| compound | space group | case | theory | remark | density of states within about 0.2 eV of the Fermi level [states/eV per atom] |
|---|---|---|---|---|---|
| NbHf₃N₄ | I4/mmm | - | r²SCAN | - | 0.368 |
| AlPdBaSi₂ | I-4m2 | - | HSE | - | 0.242 |
| Al₂Ni | Cmcm | - | HSE12s | - | 0.330 |
| Zr₆CSb | R-3 | lattice parameters set to Ti₆CSb values | HISS+SOC | - | 0.562 |
| SnZnCu₂Se₃Te | Cm | ε_biax = +2.4% in the (001) plane, all other strains zero | r2SCAN+SOC | - | 0.054 |
| V₃Ti₂ | Fmmm | - | r2SCAN+SOC | - | 1.609 |
| Ti2Rh | I4/mmm | - | HSE | doubtful: the average over energy may be far from the value at the Fermi level itself, and can even change the other way | 0.327 |
| GaZn₂AgBa | Imm2 | pressurized to 1 GPa | LDA | - | 0.492 |